Calculated properties

| crystal | case | functional | remark | ⁴⁷Ti isotropic hyperfine coupling constant [MHz] | A_dip(⁴⁷Ti) (A∥ = A_iso + 2A_dip) [MHz] |
|---|---|---|---|---|---|
| rutile (TiO2) | Os dopant on a Ti site, charge -1, spin 1/2, about C2h symmetry, nucleus: Ti with 6 O at 1.87 to 2.05 Å, 2.84 Å from the atom with the most spin, mean of 2 alike | DD-PBE0 on HSE06 geometries | hardly checked against measurements for such a metal | -0.45 | -0.29 |